Ca2Pd4Ge3Si (P-4m2) by DFT-r2SCAN → color coordinate L* 86, a* value -2, CIELAB yellow-blue coordinate b* 15, CIELAB chroma C* 15